Simulation summary

diffusion of the pair of substitutional W and a vacancy on Si sites along the Σ5 (310)[001] symmetric tilt grain boundary in fluorite NiSi2 / r²SCAN (remark: not checked against measurements; the defect's lowest form includes an antisite, and might come apart) / segregation energy referenced to the identical defect in bulk NiSi<sub>2</sub> (negative values favor segregation): -0.34 eV